Computed values

crystal  case  method  remark  ⁷¹Ga quadrupole coupling C_Q (eQV_zz/h) [MHz]  EFG asymmetry parameter η
amorphous phase of InGaZnO$_{4}$ (3 K/ps quench)  Ga atom (bonded to 4 O at 1.83 to 1.85 Å), defect-free, melt-quenched sample 1  DFT (r2SCAN)  such values missed their lab check; a learned potential made the glass  23.7  0.43